{"compound": "NiPSe", "space_group": "Pmn21", "method": "r2SCAN", "mean Bader basin volume (P) [Å³]": 16.6, "mean Bader basin volume (Ni) [Å³]": 10.9, "mean Bader basin volume (Se) [Å³]": 20.0}
{"compound": "ScNbB3", "space_group": "Cmcm", "method": "r2SCAN", "formation energy [eV/atom]": -0.87}
{"compound": "Ba6RhPd", "space_group": "C2/m", "method": "r²SCAN+rVV10", "elastic constant (C11) [GPa]": 30.2, "elastic constant (C12) [GPa]": 6.0, "elastic constant (C13) [GPa]": 10.0, "elastic constant (C22) [GPa]": 17.8, "elastic constant (C23) [GPa]": 5.8, "elastic constant (C33) [GPa]": 28.4}
{"compound": "BaCuSb3", "space_group": "Cmcm", "method": "r²SCAN+rVV10", "field gradient Vzz (Ba) [×10²¹ V/m²]": -5.70, "field gradient's asymmetry (Ba)": 0.24, "quadrupole coupling size (Ba) [MHz]": 32.5, "highest NQR line (Ba) [MHz]": 16.4, "field gradient Vzz (Cu) [×10²¹ V/m²]": -1.54, "field gradient's asymmetry (Cu)": 0.25}
{"compound": "monoclinic double perovskite strontium yttrium niobate", "method": "r2SCAN", "elastic constant (C11) [GPa]": 240, "elastic constant (C12) [GPa]": 114, "elastic constant (C13) [GPa]": 92.3, "elastic constant (C22) [GPa]": 243, "elastic constant (C23) [GPa]": 83.5, "elastic constant (C33) [GPa]": 264}
{"compound": "ScNb2Al4", "space_group": "I4/mmm", "method": "r2SCAN", "quadrupole coupling size (Nb) [MHz]": 65.4, "highest NQR line (Nb) [MHz]": 10.9, "field gradient Vzz (Al) [×10²¹ V/m²]": -3.49, "field gradient's asymmetry (Al)": 0.29, "quadrupole coupling size (Al) [MHz]": 12.4, "highest NQR line (Al) [MHz]": 3.65}
{"compound": "Zr5Ti5Ge6", "space_group": "Amm2", "method": "r2SCAN", "nearest neighbours (Ti–Ge) [Å]": 2.65, "nearest neighbours (Ti–Ti) [Å]": 2.68, "nearest neighbours (Zr–Ge) [Å]": 2.71}
{"compound": "Zr5Rh4Cu", "space_group": "P4/mmm", "method": "r2SCAN", "mean Bader basin volume (Zr) [Å³]": 13.9, "mean Bader basin volume (Rh) [Å³]": 21.9, "mean Bader basin volume (Cu) [Å³]": 18.6}